With r²SCAN, we obtain for a Sn_Si-As_Si pair in quartz (SiO2) in P3_221 (q = +1) (remark: such values missed their lab check) an O 1s initial-state CLS (binding-energy scale, perfect-crystal reference) of one atom at a distance of 0.8 Å from the defect centre of 2.35 eV, an O 1s initial-state CLS (binding-energy scale, perfect-crystal reference) of one atom at a distance of 2.3 Å from the defect centre of 2.43 eV, an O 1s initial-state CLS (binding-energy scale, perfect-crystal reference) of one atom at a distance of 2.4 Å from the defect centre of 1.02 eV, an O 1s binding energy shift from the defect-free crystal in the initial-state approximation, for one atom 2.8 Å from the defect centre (lower value of 2 site types at this distance) of 1.00 eV, an initial-state ΔE_B(O 1s) w.r.t. perfect crystal (one atom at r = 2.8 Å from defect center, higher-valued of 2 site types at this r) of 2.42 eV and an O 1s initial-state CLS (binding-energy scale, perfect-crystal reference) of one atom at a distance of 3.0 Å from the defect centre of 2.36 eV.

With r²SCAN, we obtain for an Ir_i center in monoclinic HfO2 (q = +1) (remark: such values missed their lab check) a mean initial-state O 1s binding energy shift of 4 atoms at 2.1 Å from the defect centre, relative to the pristine crystal of 1.12 eV, a mean initial-state O 1s binding energy shift of 2 atoms at 2.8 Å from the defect centre, relative to the pristine crystal of 0.07 eV, a mean initial-state O 1s binding energy shift of 2 atoms at 3.1 Å from the defect centre, relative to the pristine crystal of 0.21 eV, an O 1s initial-state CLS (binding-energy scale, perfect-crystal reference) of one atom at a distance of 3.4 Å from the defect centre of 0.24 eV and a mean initial-state O 1s binding energy shift of 2 atoms at 4.2 Å from the defect centre, relative to the pristine crystal of 0.40 eV.